Computed values

Al2SSe (space group P-6m2, No. 187), at the lattice parameters of Ga2SeS by GW (G0W0 from PBE) -> calculated band gap 1.9 eV
GaAlN2 (gallium aluminum nitride) (space group P3m1, No. 156), biaxial ε_∥ = -1.5%, (11-20) plane by HSE06@PBE -> calculated band gap 4.1 eV